Simulation summary

Compound  System  Theory  Si-Cl Wiberg bond order (bond to the leaving group)  Intrinsic atomic orbital charge on the central Si [e]  Intrinsic atomic orbital charge on the leaving Cl [e]  Si-O Wiberg bond order (new bond)
intermediate in the aqueous cleavage of the Si-Cl bond of Si(SiH3)3-Cl (a cluster model of silicon after a halogen's etch) by OH⁻  4 further explicit waters, etchant at 1 mol/L, associative path; at this point: adduct  ωB97M-V/SMD//B3LYP-D4  0.26  0.37  -0.70  0.49